crystal, space group, case, method, remark, result
gaseous MoCl5(SH), -, name: pentachloro(sulfanyl)molybdenum, ωB97M-V//ωB97X-D3(BJ), "not checked against measurements; unsure, as CCSD(T) disagrees", AIE (cation rearranges) 7.54 eV; VEA 4.42 eV; E(neutral) − E(anion) at the anion's equilibrium geometry 5.08 eV
inward H diffusion at Al-terminated θ-CuAl2(001), -, "H at 1.4 at./nm², from its strongest binding site up to 2.15 Å under the surface to its strongest 2.15 to 5 Å under it, uncorrected for tunneling", r2SCAN+rVV10 + harmonic transition-state theory on rescaled rev-vdW-DF2 geometries and vibrations, not checked against measurements, common logarithm of the first-order rate constant (s⁻¹) at 200 °C 10.1; common logarithm of the first-order rate constant (s⁻¹) at 300 °C 10.7; common logarithm of the first-order rate constant (s⁻¹) at 400 °C 11.1
the reaction WOCl4* → WCl4* + O* on Si-terminated tetragonal WSi2(112) precovered with 14.5 Si per nm², -, 1.24 nm² cell, harmonic transition-state theory on RPBE//rev-vdW-DF2, "the barrier may be too high, as the path starts above the reactants' lowest state; the saddle has no imaginary mode on a rigid slab; the search may have missed a lower arrangement of the layer; further bonds break past the saddle", log₁₀ of the surface reaction probability per collision from the gas phase at 300 °C -8.4
amorphous SiO2 structure of typical density obtained via bond-switching moves, -, "one Cl2 molecule, most favorable site in one cell, center to nearest glass atom 3.42 Å before insertion, shortest contact after insertion 3.04 Å for Cl–O", rev-vdW-DF2 on r2SCAN+rVV10 geometries, not checked against measurements; the glass is a bond-switching model, "incorporation energy E_inc (free-gas reference, negative means bound) -0.57 eV"
Al7BN8, Cm, "cobalt dopant on a boron site (Co(B)), ordered alloy", r2SCAN with HSE06 band edges, less sure for a partly filled d or f shell; the host's gap may be too narrow; this method missed its lab check, (+/0) charge transition level above the VBM 0.89 eV; (+/0) charge transition level below the CBM 4.20 eV; (0/−) charge transition level above the VBM 2.04 eV; (0/−) charge transition level below the CBM 3.04 eV
"I-covered RuAl(110) at a coverage of 12.0 I atoms/nm², starting from the clean surface", -, "removal of one surface atom as RuI(g), lateral cell area of 1.00 nm²", RPBE//r2SCAN+rVV10, "not checked against measurements; a rebuilt layer, which a real surface needn't reach; an upper bound; r2SCAN+rVV10's magnetism here may be an artefact", "lowest-energy removal cost among the sites examined, any ligands taken off the surface 3.82 eV"
hexagonal lanthana, -, "zirconium–fluorine defect pair (Zr(La)–F(O)), charge +1, spin 1/2, on the O site with 6 La at a mean 2.73 Å, about C1 symmetry, nucleus: La with 6 O at 2.32 to 2.66 Å and 1 F at 2.76 Å, 4.08 Å from the atom with the most spin", DD-PBE0 on HSE06 geometries, hardly checked against measurements for such a metal; the isotropic part lacks core polarization, A_iso(¹³⁹La) 12.7 MHz; anisotropic ¹³⁹La hyperfine coupling constant b (A∥ = a + 2b) 0.83 MHz
vanadium disilicide, P6222, "O(i) diffusion, highest saddle point for diffusion in the (001) plane, O coordinated by 1 Si and 2 V", r2SCAN, -, shortest oxygen-silicon distance 1.65 Å; shortest oxygen-vanadium distance 1.91 Å; O offset from the nearest ideal Si position 1.25 Å; oxygen hopping distance 1.14 Å